First-principles data

- tetragonal MgNb$_2$S$_6$ (P4$_2$/mnm, no. 136): SevenNet-0 (machine-learned potential) energy of formation -0.83 eV/atom
- cubic Mg$_{23}$Eu$_6$C (Fm$\bar{3}$m, no. 225): PBE+U energy of formation -0.03 eV/atom
- monoclinic ordered Sn$_{0.75}$Ge$_{0.25}$O$_2$ (P2/m, no. 10): SCAN (remark: doubtful: it includes the strain energy of another functional's geometry) energy of formation -1.83 eV/atom
- orthorhombic ordered InSe$_{0.5}$S$_{0.5}$ (Pmn2$_1$, no. 31): r²SCAN+D3(BJ) (remark: doubtful: it includes the strain energy of another functional's geometry) energy of formation -0.70 eV/atom
- CoNiGeSi (Pmm2): WC (remark: doubtful: it includes the strain energy of another functional's geometry) energy of formation -0.31 eV/atom
- monoclinic Nb$_2$TiVO$_8$ (Cm, no. 8): GGA-PBEsol energy of formation -2.67 eV/atom
- rhombohedral ordered K$_{0.5}$Li$_{0.5}$NbO$_3$ (R32, no. 155): LDA (remark: doubtful: it includes the strain energy of another functional's geometry) energy of formation -2.92 eV/atom
- tetragonal Pb$_2$SnNbO$_6$ (P4/mmm, no. 123): GGA-PBE energy of formation -1.74 eV/atom
- hexagonal ordered GaSe$_{0.5}$S$_{0.5}$ (P$\bar{6}$m2, no. 187): PBE+D3 (remark: doubtful: it includes the strain energy of another functional's geometry) energy of formation -0.66 eV/atom
- monoclinic TiRu$_2$IrO$_8$ (P2/m, no. 10): GGA-PBE energy of formation -1.45 eV/atom
- trigonal ZrGe$_2$SiO$_8$ (P3, no. 143): SevenNet-l3i5 (machine-learned potential) energy of formation -2.26 eV/atom
- trigonal Sr$_2$GeTiO$_6$ (P$\bar{3}$m1, no. 164): BLYP (remark: doubtful: it includes the strain energy of another functional's geometry) energy of formation -2.55 eV/atom